Calculated properties

Calculations on a surface Ti atom (bonded to 5 O, and to O of the adsorbate; 0.6 Å below the adsorbate-free surface's top heavy atom) beside intact adsorbed AlMe2(OiPr) on pristine anatase TiO2(101) (coverage 0.86 per nm²) with r2SCAN ΔSCF on r2SCAN+rVV10 geometries (remark: its lab check passed, but had no case like this; its calibration, in a metal, may not carry over; less sure, as electrons probably drifted into a level that the hole pulls down; less sure for a transition metal in a compound) yield a BE(Ti 2p3/2) relative to E_vac of the surface prior to adsorption (single-line experimental calibration) of 463.35 eV. Calculations on an added Ti atom (bonded to 6 O at 1.79 to 2.22 Å; 2.4 Å into the amorphous InGa3Zn2O8 from the interface) at Ti on Ga's site with added H (charge +2; 2.7 Å into the amorphous InGa3Zn2O8 from the interface) in a stack of amorphous InGa3Zn2O8 with an amorphous HfO2 overlayer with r2SCAN ΔSCF on HSE06 geometries (remark: atoms' shifts narrowly missed their lab check; one small model of the interface; includes a wider rearrangement of the stack; a final state kept from drawing electrons into an empty level) yield a Ti 2p3/2 BE vs. amorphous InGa3Zn2O8 VBM (calibrated to one measured line) of 456.10 eV. With RPBE ΔSCF on r2SCAN+rVV10 geometries, we obtain for a Ti atom (in I3Ti; bonded to 3 I, and to 4 Mo of the surface) of reacted TiI4 (split into I3Ti (on Mo) and I (on Mo)) on clean Mo(110) (coverage 0.89 per nm²) (remark: its lab check passed, but had no case like this; its calibration, in a metal, may not carry over; other products may be lower; less sure for a transition metal in a compound) an EB(Ti 2p3/2) (EF = 0, calibrated to one experimental line) of 453.73 eV. Calculations on a Ti atom (in a molecule with no bond to the surface; bonded to 4 N) of intact adsorbed Ti(NMe2)4 on NH2/NH-terminated β-Si3N4(0001) with 6.0 NH2 nm⁻² and 6.0 NH nm⁻² (coverage 0.67 per nm²) with r2SCAN ΔSCF on r2SCAN+rVV10 geometries (remark: its lab check passed, but had no case like this; its calibration, in a metal, may not carry over; less sure for a transition metal in a compound) yield a BE(Ti 2p3/2) relative to E_vac of the surface prior to adsorption (single-line experimental calibration) of 459.99 eV. With RPBE ΔSCF on r2SCAN+rVV10 geometries, we obtain for a surface Ti atom (bonded to H and 8 Si, and to C of the adsorbate; level with the adsorbate-free surface's top heavy atom; one of 2 alike) beside intact adsorbed Ti(OiPr)4 on clean C54-TiSi2(001) (coverage 0.64 per nm²) (remark: its lab check passed, but had no case like this; the thin slab distorts; the surface is metastable, as it has a lower form; its calibration, in a metal, may not carry over) an EB(Ti 2p3/2) (EF = 0, calibrated to one experimental line) of 453.80 eV.